First-principles data

According to r2SCAN, Pd12BaB6 (space group R-3m) has a spectral extent of optical hyperbolicity of 0.00 eV and an avg. Im ε_inter for λ from 800 to 2500 nm of 37.
At the r2SCAN level, AlYCa (space group P63/mmc) shows a spectral extent of optical hyperbolicity of 0.00 eV and an avg. Im ε_inter for λ from 800 to 2500 nm of 33.
At the r2SCAN level, GaIn2AuBa (space group I4mm) shows a spectral extent of optical hyperbolicity of 0.00 eV and an avg. Im ε_inter for λ from 800 to 2500 nm of 21.
At the r2SCAN level, Ta4Nb3Pd (space group P4/mmm) shows a spectral extent of optical hyperbolicity of 0.00 eV and an avg. Im ε_inter for λ from 800 to 2500 nm of 56.
According to r2SCAN, Zn8Rh4Sc (space group I4/mmm) has a spectral extent of optical hyperbolicity of 0.00 eV and an avg. Im ε_inter for λ from 800 to 2500 nm of 25.
According to r2SCAN, TiZr6As2 (space group P-62m) has a spectral extent of optical hyperbolicity of 0.00 eV and an avg. Im ε_inter for λ from 800 to 2500 nm of 52.
According to r2SCAN, Pt2IrMg7 (space group P3m1) has a spectral extent of optical hyperbolicity of 0.00 eV and an avg. Im ε_inter for λ from 800 to 2500 nm of 33.
At the r2SCAN level, CuRhSrAs2 (space group I-4m2) shows a spectral extent of optical hyperbolicity of 0.00 eV and an avg. Im ε_inter for λ from 800 to 2500 nm of 30.
At the r²SCAN+U level, SrFeF6 (space group R-3m) shows a spectral extent of optical hyperbolicity of 0.31 eV and an avg. Im ε_inter for λ from 800 to 2500 nm of 0.21.
According to r2SCAN, TaCu2Zn3 (space group P4/mmm) has a spectral extent of optical hyperbolicity of 0.00 eV and an avg. Im ε_inter for λ from 800 to 2500 nm of 31.
At the r2SCAN level, InNi5Sb (space group P4/mmm) shows a spectral extent of optical hyperbolicity of 0.00 eV and an avg. Im ε_inter for λ from 800 to 2500 nm of 70.
According to r²SCAN+rVV10, Bi2Ba7AsO2 (space group I4/mmm) has a spectral extent of optical hyperbolicity of 0.15 eV and an avg. Im ε_inter for λ from 800 to 2500 nm of 3.1.
At the r2SCAN level, PtNi2V (space group I4/mmm) shows a spectral extent of optical hyperbolicity of 0.00 eV and an avg. Im ε_inter for λ from 800 to 2500 nm of 49.
At the r2SCAN level, Ir2YGe2 (space group P4/nmm) shows a spectral extent of optical hyperbolicity of 0.00 eV and an avg. Im ε_inter for λ from 800 to 2500 nm of 32.
At the r2SCAN level, GaPd4Ba2Sb3 (space group P-4m2) shows a spectral extent of optical hyperbolicity of 0.00 eV and an avg. Im ε_inter for λ from 800 to 2500 nm of 29.
At the r2SCAN level, SnRh4Ca2Sb3 (space group P-4m2) shows a spectral extent of optical hyperbolicity of 0.00 eV and an avg. Im ε_inter for λ from 800 to 2500 nm of 37.